{"formula": "methylated amorphous SiO2 (a model of SiOCH), with 2.8 Si-CH3 and 1.4 OH per nm²", "case": "reaction O-H* + Ru(EtCp)2 → O-Ru(EtCp)* + EtCpH (Ru(EtCp)2 = bis(ethylcyclopentadienyl)ruthenium) at a full inhibitor layer of (diethylamino)trimethylsilane (bound by SiMe3(NEt2) + H* → SiC3H9* + C4H11N; 0.7 per nm²), 1.45 nm² cell, gas at 10 Pa", "xc": "transition-state theory on ωB97M-V//r²SCAN+rVV10", "remark": "not checked against measurements; one patch of a glass that a learned potential made; the slab may have a lower form; with estimated vibrations", "kB T² d ln k/dT for the reaction from the adsorbed state at 250 °C [eV]": 2.74, "log10 of the rate constant from the adsorbed state in s⁻¹ at 250 °C": -13.3, "base-10 logarithm of the reverse rate coefficient in s⁻¹ at 250 °C": 6.5, "Ea,des of the gaseous product at 250 °C (Arrhenius) [eV]": 1.14, "log10(k_des/s⁻¹) of the gaseous product at 250 °C": 8.2, "log10 of the reactive sticking probability at 250 °C": -24.2}
{"formula": "a-Al2O3 slab with 7.2 surface OH per nm²", "case": "reaction O-H* + MoO2Cl2 → O-MoO2Cl* + HCl at a full inhibitor layer of iodoethane (bound by EtI + H* → C2H5* + HI; 4.5 per nm²), less one molecule per cell,, 1.11 nm² cell, gas at 10 Pa", "xc": "transition-state theory on r²SCAN+rVV10", "remark": "not checked against measurements; one patch of a glass that a learned potential made; the slab has a lower form; with estimated vibrations", "kB T² d ln k/dT for the reaction from the adsorbed state at 400 °C [eV]": 0.74, "log10 A (s⁻¹), reaction from the adsorbed state, 400 °C": 13.0, "log10 of the rate constant from the adsorbed state in s⁻¹ at 400 °C": 7.5, "base-10 logarithm of the reverse rate coefficient in s⁻¹ at 400 °C": 10.1, "log10 of the reactive sticking probability at 400 °C": -1.6}
{"formula": "a-HfO2 slab with 6.7 surface OH per nm²", "case": "reaction [C2H5O]* + HfCl4 → Cl* + [C2H5O]HfCl3 at a full inhibitor layer of ethanol (bound by EtOH + OH* → C2H5O* + H2O; 5.9 per nm²), 1.19 nm² cell, gas at 10 Pa", "xc": "transition-state theory on r²SCAN+rVV10", "remark": "not checked against measurements; from a constrained structure, not a true saddle; one patch of a glass that a learned potential made; the top may be a constrained point on the way into the layer; with estimated vibrations", "kB T² d ln k/dT for the reaction from the adsorbed state at 250 °C [eV]": 0.48, "log10 A (s⁻¹), reaction from the adsorbed state, 250 °C": 12.1, "log10 of the rate constant from the adsorbed state in s⁻¹ at 250 °C": 7.4, "log10 of the reactive sticking probability at 250 °C": -4.9}
{"formula": "amorphous Si3N4 with 4.3 NH2 and 4.3 NH per nm²", "case": "reaction [C5H7O2]* + Hf(MeCp)2Me(OMe) → Me* + [C5H7O2]Hf(MeCp)2(OMe) (Hf(MeCp)2Me(OMe) = methoxo(methyl)bis(methylcyclopentadienyl)hafnium) at a full inhibitor layer of acetylacetone (enol) (bound by Hacac + NH2* → C5H7O2* + NH3; 3.4 per nm²), 1.16 nm² cell, gas at 10 Pa", "xc": "transition-state theory on optB88-vdW//r²SCAN+rVV10", "remark": "not checked against measurements; from a constrained structure, not a true saddle; its edge-sharing tetrahedra may be unusually reactive; one patch of a glass that a learned potential made; the slab has a lower form; with estimated vibrations", "kB T² d ln k/dT for the reaction from the adsorbed state at 250 °C [eV]": 5.91, "log10 of the rate constant from the adsorbed state in s⁻¹ at 250 °C": -47.1, "log10 of the reactive sticking probability at 250 °C": -57.2}
{"formula": "bare tungsten(110)", "case": "reaction Hf(NEtMe)4 → C12H31HfN4* + H* (by C-H scission; Hf(NEtMe)4 = tetrakis(ethylmethylamido)hafnium) at a full inhibitor layer of acetylacetone (enol) (bound by Hacac → C5H7O2* + ½ H2; 2.7 per nm²), 1.48 nm² cell, gas at 10 Pa", "xc": "transition-state theory on rev-vdW-DF2//r²SCAN+rVV10", "remark": "not checked against measurements; with estimated vibrations", "kB T² d ln k/dT for the reaction from the adsorbed state at 250 °C [eV]": 1.93, "log10 of the rate constant from the adsorbed state in s⁻¹ at 250 °C": -9.2, "log10 of the reactive sticking probability at 250 °C": -23.6}
{"formula": "bare ruthenium(0001)", "case": "reaction Ru(chd)(CO)3 → C9H7O3Ru* + H* (by C-H scission; Ru(chd)(CO)3 = tricarbonyl(1,3-cyclohexadiene)ruthenium) at a full inhibitor layer of butanethiol (bound by BuSH → C4H9S* + ½ H2; 5.7 per nm²), less one molecule per cell,, 1.57 nm² cell, gas at 10 Pa", "xc": "transition-state theory on rev-vdW-DF2//r²SCAN+rVV10", "remark": "not checked against measurements; an unconfirmed saddle; with estimated vibrations", "kB T² d ln k/dT for the reaction from the adsorbed state at 250 °C [eV]": 1.31, "log10 of the rate constant from the adsorbed state in s⁻¹ at 250 °C": -2.4, "log10 of the reactive sticking probability at 250 °C": -17.7}